When the dissociation step *RuH(PF2)(PF3) → *RuH(PF2) + *PF3 on the (0001) facet of Ru is calculated with harmonic transition-state theory on rev-vdW-DF2 (remark: this method missed its lab check on barriers; an earlier saddle may be higher), the log10 of the forward rate constant in s⁻¹ at 200 °C is 8.7, the log10 of the forward rate constant in s⁻¹ at 300 °C is 9.4, the log10 of the forward rate constant in s⁻¹ at 400 °C is 9.9 and the 300 °C reverse rate constant per site at unit coverages, log10(k/s⁻¹) is 7.5.
We ran harmonic transition-state theory on optB88-vdW//rev-vdW-DF2 on oxygen-assisted abstraction Mo(CO)6* + O* → Mo(CO)5* + CO2* on Mo(110) precovered with 9.1 O per nm² (slab area 1.75 × 10⁻¹⁴ cm² per cell) (remark: the same calculation in rev-vdW-DF2 missed its lab check on clean surfaces' barriers; the barrier may be too high, as the path starts above the reactants' lowest state; the saddle has no imaginary mode on a rigid slab; may be too fast, as any rise to the separated fragments isn't counted) and found that its lg(k_f/s⁻¹) at 200 °C, site-normalised, unit coverages is -13.2, its lg(k_f/s⁻¹) at 300 °C, site-normalised, unit coverages is -8.8 and its lg(k_f/s⁻¹) at 400 °C, site-normalised, unit coverages is -5.7.